Calculated properties

When SiPb (I-4m2) is calculated with SevenNet-l3i5 (machine-learned potential), the atomic volume is 25.6 Å³/atom.